Calculated properties

•SiO_3 dangling-bond defect in the near-interface region of a nitrided SiO$_{2}$/Si(001) stack, 5.8 Å into the amorphous SiO2 from interface 1, total charge 0, reaction: Si-H → bare Si + H on a nearby anion; HISS (remark: one path at one site in one model; the same calculation in HSE06 missed its lab check); activation energy of the forward reaction 3.93 eV; reverse reaction barrier 1.28 eV; E$_{FS}$ − E$_{IS}$ 2.65 eV
SrTiO$_{3}$ perovskite, (111) film at +0.5% biaxial strain, space group Cc, pseudocubic axes a ≤ b ≤ c, single domain at 0 K and fixed strain; DFT (PBEsol) (remark: the same calculation in r2SCAN+rVV10 missed its lab check; a very soft mode makes the permittivity uncertain normal to the film; functionals disagree over twofold along one direction; functionals disagree on how polar it is; the cell is polar, so this may be a frozen ferroelectric's response; its symmetry isn't settled; omits the quantum motion that keeps real SrTiO3 non-polar); directionally averaged static relative permittivity ε$_{r}$ 252; out-of-plane ε(0) 188; static dielectric tensor component ε$_{aa}$ 139; b-axis static dielectric constant 308; static dielectric tensor component ε$_{cc}$ 308
the aqueous cleavage of the Si-N bond of Si(OSiH3)2(NH2)-NHSiH3 (a cluster model of silicon oxynitride) by water (helped by H3PO4), 3 further explicit waters, etchant at 1 mol/L, associative path; ωB97M-V/SMD//B3LYP-D4 (remark: this method missed its lab check; probably overstates the barrier, as another protonated group would leave first; ωB97M-V's Si-N barriers are far below those from measured etch rates); largest free energy barrier at 25 °C measured from the reactants or any preceding minimum 43.9 kJ/mol; base-10 logarithm of the per-bond Eyring rate in s⁻¹ at 25 °C and an etchant concentration of 1 mol L⁻¹ 5.1; log10 k$_{Eyring}$ (second order, per bond, k in L mol⁻¹ s⁻¹, dilute limit, 25 °C) 9.2
homogeneous gas reaction TaCl$_{5}$ + SiH$_{2}$ → Ta(SiH$_{2}$Cl)Cl$_{4}$ (bond insertion); PBE0-D3(BJ)//ωB97X-D3(BJ) (remark: the same calculation in ωB97M-V missed its lab check on transition metals' reaction enthalpies; the bond is only partly broken in the product); reaction enthalpy ΔH$_{r}$ (298 K) -215.7 kJ/mol
atomic bromine (one atom) on freestanding 1L 1H-WS$_{2}$ with one vacancy in the top S sublayer; RPBE-D3(0) on r2SCAN+rVV10 geometries (remark: r2SCAN+rVV10 missed the one such barrier measured; bonds of the sheet break open; the atom probably desorbs more easily than it passes; partly strain, at r2SCAN+rVV10's lattice constant); barrier to pass through the sheet from where it lands (from above) 8.50 eV; barrier to pass through the sheet from where it lands (from below) 7.31 eV
a-InGaZnO$_{4}$, O atom (bonded to 2 In and 1 Zn; to 2 In and 1 Ga without the defect; 1.48 Å from the defect) at interstitial H (charge +1; as a hydroxyl; nearest metals Ga at 2.3 Å, Zn at 2.6 Å, In at 2.8 Å, In at 2.9 Å and In at 3.0 Å); r2SCAN meta-GGA (remark: not checked against measurements; a learned potential made the glass; includes a lasting rearrangement of the glass; without the cell's charged background, about 0.2 eV higher per unit of positive charge; with the core hole its sign may differ); O 1s binding energy shift without final-state effects, relative to the O average in the defect-free film -0.45 eV; initial-state chemical shift of the O 1s XPS binding energy from the same atom's defect-free value -0.34 eV
low-density amorphous SiO$_{2}$, one triplet O2 molecule, at the transition state in the bottleneck of one cell, centered 3.15 Å from the nearest atom of the unperturbed glass, shortest contact O···O 3.12 Å; r2SCAN+rVV10 (remark: the glass is a bond-switching model; the search can miss sites where the gas takes an electron or reacts; the top is approximate, as no saddle converged); QTAIM charge of the molecule 0.00 e; spin population on the molecule normalised to that of the free molecule 1; intramolecular bond distance 1.225 angstrom; maximum atomic displacement of the glass 0.03 angstrom; ΔE$_{strain}$ of the amorphous host 0.00 eV
oxygen vacancy (V_O) in amorphous indium gallium zinc oxide with In:Ga:Zn = 4:2:3, site-averaged, E$_{F}$ at the CBM, relative to ½O$_{2}$; DD-PBE0 (remark: a learned potential made the glass; not checked against measurements); defect formation energy, q = +2 3.78 eV
bcc iron, Ag$_{Fe}$; RPBE (remark: this method missed its lab check); isotropic elastic dipole (positive for lattice expansion) 13.0 eV
gas-phase dissociation pyrrolidine⁺ → NC4H8 + H⁺; ωB97M-V//ωB97X-D3(BJ) (remark: not checked against measurements); ΔE$_{diss}$(0 K) 9.42 eV
ZB AlN containing 12.5% zinc and 12.5% silicon (cation basis), 0 GPa, Al$_{36}$Zn$_{6}$Si$_{6}$N$_{48}$ quasirandom supercell, single configuration; r2SCAN meta-GGA (remark: not checked against measurements); lattice parameter a 4.368 angstrom
gaseous ZnMeBr, name: bromo(methyl)zinc; PBE0-D3(BJ)//ωB97X-D3(BJ); vertical IE 10.28 eV
4H-silicon carbide, V$_{C}$–V$_{Si}$ pair, 4H polytype, charge +1, spin 3/2, on the hexagonal site of C and the hexagonal site of Si, about C3v symmetry, nucleus: C with 4 Si at 1.88 to 1.89 Å, 2.91 Å from the atom with the most spin, mean of 6 alike; r2SCAN on HSE06 geometries (remark: a state with opposed spins is lower; not HSE06's ground state; in a test radical the isotropic part was over 25% off the all-electron value); isotropic ¹³C hyperfine coupling constant 7.62 MHz; ¹³C anisotropic hyperfine parameter b (A∥ = a + 2b) 1.73 MHz
Al$_{3}$Sc (scandium trialuminide) (Pm-3m, #221), freestanding [111]-oriented nanowire, 1.31 nm in diameter,, periodic Al$_{42}$Sc$_{14}$ cell of 56 atoms, current parallel to the wire, at 300 K; RPBE on rescaled r2SCAN geometries (remark: not checked against measurements); G$_{ball}$ (ΔE$_{F}$ = -0.2 eV) 4.36 G₀; G$_{ball}$ (ΔE$_{F}$ = -0.1 eV) 4.44 G₀; G$_{ball}$ (ΔE$_{F}$ = +0.1 eV) 3.11 G₀; G$_{ball}$ (ΔE$_{F}$ = +0.2 eV) 2.17 G₀
In-Ga-Zn oxide (amorphous, 1:1:4 metal atomic ratio), Zn atom (bonded to 3 O; to 4 O without the defect; 1.94 Å from the defect) at an O vacancy (charge 0; the missing O was bonded to 4 Zn; nearest metals Zn at 1.7 Å, Zn at 1.9 Å, Zn at 1.9 Å, Zn at 3.0 Å and In at 3.4 Å); LAK on r2SCAN geometries (remark: such values missed their lab check; a learned potential made the glass; the sign means little, as η is near 1); nuclear quadrupole coupling constant C_Q of ⁶⁷Zn 18.8 MHz
HCOO on CO-precovered Ru(0001) (9.8 CO/nm²), in-plane cell area 1.02 nm²; optB88-vdW//rev-vdW-DF2 (remark: the same calculation in rev-vdW-DF2 missed its lab check on clean surfaces); E$_{f}$ [H$_{2}$O(g)/CH$_{4}$(g)/H$_{2}$(g) reference] 0.71 eV; change in E$_{ads}$ with respect to the pristine surface (positive = less strongly bound) 0.17 eV